{"formula": "a-InGaZnO₄ at a low density of 4.75 g/cm³", "case": "In atom (neighbours O at 2.07, 2.11 and 2.12 Å; nearest metal Ga at 2.96 Å; 1.72 Å from the defect) with the most spin in its sphere at an O vacancy with one H 4.1 Å away (charge 0; as H on metal; the missing O was bonded to 1 In and 2 Ga; the metals nearest to the vacant site are In at 1.7 Å, Ga at 2.3 Å, Zn at 2.3 Å, Zn at 3.8 Å and Ga at 3.8 Å)", "xc": "HSE06 on r2SCAN geometries", "remark": "not checked against measurements; a learned potential made the glass; this method's Ga and In couplings were 30 to 70% too small in two measured radicals; the isotropic part lacks core polarization; this form is never the stable one in HSE06", "¹¹⁵In Fermi contact hyperfine coupling [MHz]": 5619, "smallest-magnitude principal value of the ¹¹⁵In hyperfine tensor [MHz]": 5515, "second-strongest principal hyperfine coupling to the indium-115 nucleus [MHz]": 5519, "¹¹⁵In hyperfine interaction along the principal axis of strongest coupling [MHz]": 5822}